Simulation summary

| Compound | Space group | Case | Method | Remark | Result |
|---|---|---|---|---|---|
| tetragonal TaMnPd6 | P4/mmm | under 5 GPa | PBEsol+DMFT | - | maximum long-time d-shell magnetic moment in the paramagnetic phase 4.119 μB; largest instantaneous d-electron local moment 4.192 μB |
| Hf2Rh6C | Fm-3m | - | PBEsol+DMFT | - | maximum long-time d-shell magnetic moment in the paramagnetic phase 0.093 μB; largest instantaneous d-electron local moment 1.256 μB; quasiparticle mass enhancement 1.147 |
| NiWO4 | P2/c | - | PBEsol+DMFT | - | maximum long-time d-shell magnetic moment in the paramagnetic phase 1.834 μB; largest instantaneous d-electron local moment 1.884 μB |
| rhombohedral VCr2GaO6 | R3 | - | PBEsol+DMFT | not the ground state | maximum long-time d-shell magnetic moment in the paramagnetic phase 2.914 μB; largest instantaneous d-electron local moment 3.052 μB |
| orthorhombic Co4Al3Ni | Immm | using the Co4Pt3Ni cell parameters | PBEsol+DMFT | - | maximum long-time d-shell magnetic moment in the paramagnetic phase 0.796 μB; largest instantaneous d-electron local moment 1.576 μB; quasiparticle mass enhancement 2.302 |
| rhombohedral Sc4PdCo3 | R-3m | - | PBEsol+DMFT | - | maximum long-time d-shell magnetic moment in the paramagnetic phase 0.285 μB; largest instantaneous d-electron local moment 1.425 μB; quasiparticle mass enhancement 1.395 |
| trigonal Ni2PtAl3 | P3m1 | (10-10)-plane biaxial strain: -0.5% | PBEsol+DMFT | - | maximum long-time d-shell magnetic moment in the paramagnetic phase 0.092 μB; largest instantaneous d-electron local moment 0.980 μB; quasiparticle mass enhancement 1.206 |
| trigonal AgCo4Ni3 | P3m1 | (0001)-plane biaxial strain: -0.75% | PBEsol+DMFT | - | maximum long-time d-shell magnetic moment in the paramagnetic phase 0.860 μB; largest instantaneous d-electron local moment 1.642 μB; quasiparticle mass enhancement 2.200 |
| RhAgP2O8 | C2/m | - | PBEsol+DMFT | - | maximum long-time d-shell magnetic moment in the paramagnetic phase 0.038 μB; largest instantaneous d-electron local moment 1.088 μB |
| cubic TiPtPb | F-43m | using the HfPtPb cell parameters | PBEsol+DMFT | - | maximum long-time d-shell magnetic moment in the paramagnetic phase 0.005 μB; largest instantaneous d-electron local moment 1.615 μB |
| orthorhombic NbNi2 | Immm | applied [001]–[100] shear of +3.6% | PBEsol+DMFT | - | maximum long-time d-shell magnetic moment in the paramagnetic phase 0.088 μB; largest instantaneous d-electron local moment 1.748 μB; quasiparticle mass enhancement 1.314 |
| La2LuNiAl3Ge2 | Amm2 | +2% uniaxial strain along [010] | PBEsol+DMFT | - | maximum long-time d-shell magnetic moment in the paramagnetic phase 0.078 μB; largest instantaneous d-electron local moment 1.009 μB; quasiparticle mass enhancement 1.069 |